Simulation summary

At the DFT (PBE) level, a neutral B interstitial in WCo3 in Pm-3m (32-atom cell) shows a density of states within about 0.4 eV of the Fermi level of 0.788 states/eV per atom, a spin polarisation near the Fermi level of -5.84 %, a net spin moment of the cell of 3.024 μB and a largest spin moment on one atom of 0.224 μB.

According to DFT (r2SCAN), neutral v_Ti in HfTiSi₄ in Amm2 (supercell size: 30 atoms) has a density of states within about 0.4 eV of the Fermi level of 0.227 states/eV per atom.

According to DFT (PBE), TiSiN₂O in Cm has a lattice constant a of 5.365 Å, a lattice constant b of 9.617 Å, a lattice constant c of 5.238 Å, a density of 2.990 g/cm³, a mean distance to the nearest neighbour of 1.731 Å and a β of the conventional cell of 99.58 °.

At the DFT (r2SCAN) level, Bi_Sr in cubic SrTiO₃ in Pm3̄m (1 out of 8) shows a lattice constant a of 3.914 Å, a mean distance from the doped site to its 12 nearest neighbours of 2.726 Å and a change in volume per atom of 0.072 %.

At the DFT (r2SCAN) level, a neutral Nb vacancy in NbO in Pm-3m (24-atom cell, O-rich) shows a formation energy of -2.66 eV.

At the PBE+D3(BJ) level, a neutral Al interstitial in InAlAsSb in Pmm2 (32-atom cell, from the pure elements) (remark: doubtful: it includes the strain energy of another functional's geometry) shows a formation energy of 2.17 eV.

According to DFT (r2SCAN), Bi_Sn in Si₄Ge₃Sn in P3m1 (1 out of 4) (remark: doubtful: it includes the strain energy of another functional's geometry) has a substitution energy of 1.04 eV.

At the DFT (PBEsol) level, the (100) surface of tetragonal SrHfO3 in I4/mcm (11.4 Å film) shows an electron affinity of 2.18 eV.

At the DFT (PBEsol) level, Cd substituting for In (site 2 of 3) in Th3In5 in Cmcm (1 in 20) shows a density of states within about 0.4 eV of the Fermi level of 0.563 states/eV per atom.

At the PET-OMAD-S (machine-learned potential) level, neutral Bᵢ in TaV₄Mo in F4̄3m (24-atom host supercell, chemical potentials taken from the elemental phases) shows a formation energy of 0.47 eV.

At the LAK level, a neutral Ti vacancy (11-fold site) in Ti6BSi2 in P-62m (27-atom cell) shows a density of states within about 0.4 eV of the Fermi level of 0.749 states/eV per atom.

At the r2SCAN+D4 level, the Bi₂O₂Te(101) surface in I4/mmm (film thickness 11.4 Å) (remark: doubtful: it includes the strain energy of another functional's geometry) shows a surface energy of 0.60 J/m².